{"formula": "CaPtAl2", "sg": "Cmcm, #63", "xc": "HSEsol", "density of states within about 0.2 eV of the Fermi energy [states/eV per atom]": 0.363}